Computed values

| Crystal | Space group | Functional | C44 [GPa] | Poisson's ratio (Hill) |
|---|---|---|---|---|
| Ni3W4 | P6/mmm, No. 191 | MACE-MPA-0 (machine-learned potential) | 80.45 | 0.331 |